Calculated properties

| compound | symmetry | case | method | result |
|---|---|---|---|---|
| TlAuPd2 | P42/mmc | at 2 GPa | r2SCAN meta-GGA | length of lattice vector a 6.716 angstrom; c-axis length 6.102 angstrom; ρ 14.82 g/cm³; average nearest-neighbor distance 2.817 angstrom; shortest Au–neighbor distance in the first coordination shell 2.811 angstrom; longest Au–X distance (X = first-shell neighbor) 3.358 angstrom |
| Al7Sb5As2 | R3m | - | r2SCAN meta-GGA | length of lattice vector a 4.272 angstrom; c-axis length 73.31 angstrom; ρ 4.073 g/cm³; average nearest-neighbor distance 2.586 angstrom; shortest Sb–neighbor distance in the first coordination shell 2.640 angstrom; longest Sb–X distance (X = first-shell neighbor) 2.671 angstrom |